Calculated properties

- (0001) surface of GaN, three quarters of its topmost gallium atoms capped by OH and the remainder by H2O, following adsorption of 3.8 HCl per square nanometer, reaction HCl(g) → HCl(surface, split or whole), 1.05 nm² surface cell: r²SCAN+rVV10 (remark: not checked against measurements; a rebuilt layer, which a real surface needn't reach; the polar slab has an unscreened field; the starting surface has a lower form) cumulative average reaction energy up to this coverage, starting from zero -1.67 eV, ΔEr averaged over the coverage interval starting at 1.9 nm⁻² and ending at this coverage -1.48 eV